Q: What does GGA-PBE give for tetragonal CuLiRb2Te2 in P-4m2?
A: The atomic volume is 31.2 Å³/atom.